## BiSrAsO6 (#149), +1.2% biaxial strain in the (0001) plane
HSE06 results
unit cell dimension a: 5.281 Å
lattice constant c: 5.341 Å
ρ_calc: 6.018 g/cm³
⟨dNN⟩: 1.958 Å
shortest Sr–neighbor distance in the first coordination shell: 2.565 Å
largest Sr–ligand distance in the first coordination shell: 2.565 Å

## AuAgRh2Hf8 (#139), -1% biaxial strain in the (110) plane
r2SCAN results
unit cell dimension a: 4.573 Å
lattice constant c: 22.17 Å
ρ_calc: 13.88 g/cm³
⟨dNN⟩: 2.889 Å
shortest Ag–neighbor distance in the first coordination shell: 2.967 Å
largest Ag–ligand distance in the first coordination shell: 3.265 Å

## PtSSe (#156), at 6 GPa
r2SCAN+D3(BJ) results
unit cell dimension a: 3.631 Å
lattice constant c: 18.36 Å
ρ_calc: 9.703 g/cm³
⟨dNN⟩: 2.430 Å
shortest S–neighbor distance in the first coordination shell: 2.395 Å
largest S–ligand distance in the first coordination shell: 2.404 Å

## FeCaSrBaO5 (#44), at 2 GPa
PBEsol results
unit cell dimension a: 3.753 Å
lattice parameter b: 5.742 Å
lattice constant c: 11.11 Å
ρ_calc: 5.562 g/cm³
⟨dNN⟩: 2.101 Å
shortest Ba–neighbor distance in the first coordination shell: 2.775 Å

## Sn2Ge2S3Se (Cm), -2% biaxial strain in the (001) plane
PBEsol results
unit cell dimension a: 13.03 Å
lattice parameter b: 3.870 Å
lattice constant c: 7.073 Å
ρ_calc: 5.302 g/cm³
⟨dNN⟩: 2.643 Å
shortest Ge–neighbor distance in the first coordination shell: 2.502 Å

## face-centered cubic gold, +0.75% uniaxial strain along [111]
r2SCAN results
unit cell dimension a: 4.123 Å
ρ_calc: 18.66 g/cm³
⟨dNN⟩: 2.905 Å
shortest Au–neighbor distance in the first coordination shell: 2.905 Å
largest Au–ligand distance in the first coordination shell: 2.927 Å
observed: unstrained Au (fcc, Fm-3m): a = 4.079 Å (298 K, X-ray diffraction); unstrained Au (gold, cubic, Fm-3m): density 19.2 g/cm³

## Cu2GeSSe2 (#36), -1.2% biaxial strain in the (010) plane
r2SCAN results
unit cell dimension a: 11.44 Å
lattice parameter b: 6.724 Å
lattice constant c: 6.273 Å
ρ_calc: 5.365 g/cm³
⟨dNN⟩: 2.291 Å
shortest Se–neighbor distance in the first coordination shell: 2.341 Å

## CdB2GeO6 (#148)
r2SCAN results
unit cell dimension a: 4.696 Å
lattice constant c: 15.23 Å
ρ_calc: 5.185 g/cm³
⟨dNN⟩: 1.521 Å